compound, symmetry, method, result
FeCo4Ga, C2/m, DFT-r2SCAN, Bader volume averaged over Fe sites 10.8 Å3; Bader volume averaged over Co sites 11.5 Å3; Bader volume averaged over Ga sites 12.1 Å3
W10GeSi5, I422, DFT-r2SCAN, zz component of the Ge electric-field-gradient tensor in its principal axis system 8.77 ×10²¹ V/m²; asymmetry parameter η of the Ge EFG tensor 0.00; Ge quadrupolar coupling constant CQ (absolute value) 41.6 MHz; highest pure quadrupole resonance frequency of germanium 6.93 MHz
Tl2Po5, C2/m, r2SCAN+rVV10, "Drude plasma energy ħΩ_p 3.68 eV; RMS Fermi velocity 7.12 ×10⁵ m/s; λ × ρ0 28.8 ×10⁻¹⁶ Ω m²; ħω_p,min 2.42 eV; ħω_p (max) 5.23 eV; ρλ product along the best axis 16.9 ×10⁻¹⁶ Ω m²"
Hf2MnCo, Fm-3m, DFT-r2SCAN, real part of the dielectric function at 633 nm 5.7; dielectric loss factor ε″ at 633 nm wavelength 19
AuSbS2, P-1, r2SCAN+rVV10, effective mass of electrons 0.43 m_0
Y8BiSb5, I-4, r2SCAN+rVV10, C11 132 GPa; C12 37.4 GPa; C13 36.6 GPa; C33 133 GPa; C44 28.9 GPa; C66 28.1 GPa
Rb2Cd3SnP4, Cm, r2SCAN+rVV10, "Drude plasma energy ħΩ_p 0.51 eV; RMS Fermi velocity 2.65 ×10⁵ m/s; λ × ρ0 569 ×10⁻¹⁶ Ω m²; ħω_p,min 0.12 eV; ħω_p (max) 0.67 eV; ρλ product along the best axis 347 ×10⁻¹⁶ Ω m²"
LaMg2Al10, Fmmm, DFT-r2SCAN, Im ε_inter at ħω = 3 eV 12; Im ε_inter at ħω = 5 eV 3.0
Cu5Zn4, I4/mmm, DFT-r2SCAN, Cu–Zn nearest-neighbor distance 2.51 angstrom
PaCr2B6, Immm, DFT-r2SCAN, computed E_gap 0.0 eV
CdGa2Br2Cl2, C2/m, r2SCAN+rVV10, hole effective mass mh* at 10° from the (100) normal 1.1 m_0; hole effective mass along b 2.0 m_0; hole band mass in a direction inclined at 10° to [001] 3.1 m_0
Sr2NiPt3Sn4, P-4m2, DFT-r2SCAN, real part of the dielectric function at 633 nm -7.9; dielectric loss factor ε″ at 633 nm wavelength 13